DFT results

According to GAM, Tl<sub>2</sub>GeClBr<sub>3</sub> in Immm has a volume of 37 Å³/atom.
According to HSE06, Co<sub>3</sub>PO<sub>8</sub> in R-3m (at 20 GPa) has a largest spin moment on one atom of 0.438 μB.
At the HSE12 level, Y<sub>6</sub>FeAs<sub>2</sub> in P-62m shows a net magnetic moment of 0.1 μB/atom.
At the r2SCAN level, ScTiCu<sub>2</sub>Si<sub>2</sub> in P2<sub>1</sub>/m shows a formation energy of -0.6 eV/atom.
At the HSE06 level, BaCuZn3 in Pm-3m (on the lattice of BaPtZn3) shows a bulk modulus of 34 GPa.
At the PBEsol level, anticotunnite lithia (at 16 GPa) shows a hole mass (harmonic mean over directions) of 1.455 m_e.
At the optB88-vdW level, ordered MoSn<sub>0.5</sub>Ge<sub>0.5</sub> in R3m (remark: doubtful: it includes the strain energy of another functional's geometry) shows a formation energy of 0.3 eV/atom.
According to LDA, TaNb<sub>5</sub>P<sub>6</sub> in Amm2 (-3% biaxial strain in the (100) plane) has a volume of 15 Å³/atom.
According to MACE-MPA-0 (machine-learned potential), Ca<sub>2</sub>BiI in R-3m (P2/m order with 50% unlike pairs) has a volume of 37 Å³/atom.
According to r2SCAN, ordered GeS<sub>0.75</sub>Te<sub>0.25</sub> in Amm2 has a formation energy of -0.1 eV/atom.
At the HSE06 level, MnCo2Fe9 in P4/mmm (remark: doubtful: the cell isn't fully relaxed) shows a theoretical band gap of 0.0 eV.
At the PBEsol level, Ba<sub>2</sub>CaOsO<sub>6</sub> in I4/m (remark: not the ground state) shows a formation energy of -2.4 eV/atom.
According to PBEsol, YbNiIn<sub>2</sub> in Cmcm has a formation energy of -0.4 eV/atom.
At the PBEsol+D3(BJ) level, CH<sub>6</sub>BF<sub>4</sub>N<sub>3</sub> in R3m (at 6 GPa) shows a mean electron effective mass of 1.94 m_e.
According to TM, Y<sub>4</sub>Ti<sub>3</sub>O<sub>12</sub> in R-3 has a theoretical smallest direct gap of 2.857 eV.
At the PBEsol level, AgAl<sub>5</sub> in P4/mmm shows a bulk modulus of 90 GPa.